Q: What does DFT (r2SCAN) give for VRh [P4/mmm]?
A: The θ_D from elastic constants is 451.1 K.

Q: What does DFT (r2SCAN) give for LaZr2Pb [Cmcm] (on the lattice of LaZr2Sn)?
A: The θ_D from elastic constants is 217.6 K.

Task: estimate the DFT (r2SCAN) result for KRbLa2O4 [P-6m2].
Answer: θ_D from elastic constants 322.9 K

Q: What does hybrid DFT (HSE06) give for Lu4AlSiNO8 [P21/c]?
A: The θ_D from elastic constants is 434.0 K.

Task: estimate the DFT (PBEsol) result for TaHf2Cr4Mo [Pmmm].
Answer: θ_D from elastic constants 289.9 K

Task: estimate the PET-OMat-S (machine-learned potential) result for Ga5NAs4 [Imm2].
Answer: θ_D from elastic constants 338.7 K

Q: What does DFT (PBEsol) give for V11Mn [Immm]?
A: The θ_D from elastic constants is 358.4 K.

Q: What does DFT (PBEsol) give for Ti2Mo8AlNi [P-1]?
A: The θ_D from elastic constants is 400.9 K.